Calculated properties

## CrMnPt2 in Pmmm, orthorhombic
r2SCAN + spin-orbit coupling results
mL(Mn) with spins along the c direction: 0.022 μB
orbital moment of Mn for a-axis magnetisation: 0.024 μB

## AcAl2CrO6 in C2/c, monoclinic
r2SCAN + spin-orbit coupling results
orbital contribution to the Cr magnetic moment with spins oriented along [−0.03 0 1]: -0.027 μB
orbital contribution to the Cr magnetic moment with spins oriented along [1 0 0.58]: -0.027 μB